DFT results

Formula  Theory  N-C distance in the transition state (breaking bond) [Å]  Magnitude of the transition state's imaginary frequency (rigid slab) [cm-1]  Net Bader charge on the adsorbate in the transition state [e]  Zero-point correction to the forward barrier [eV]
CH3C(CH2)NCHCNC* → CH3C(CH2)NCHC* + CN* over Ni-terminated δ-Ni2Si (100) (b < a < c)  rev-vdW-DF2  1.94  335  -1.06  -0.05
elementary step CH2C(C)NC* → CH2CC* + CN* on CoSi(100) with mixed Co/Si termination  rev-vdW-DF2  2.27  230  -1.93  -0.10